Computed values

When a full inhibitor layer of CF3C2H4SH (bound by CF3C2H4SH + OH* → C3H4SF3* + H2O) on amorphous HfO2 with 6.7 OH per nm² (1.19 nm² cell, 3.3 molecules per nm²) is calculated with rev-vdW-DF2//r2SCAN+rVV10 (remark: r2SCAN+rVV10 missed its lab check on layers' densities and losses; one patch of a glass that a learned potential made), the mean reaction energy per molecule is -0.09 eV.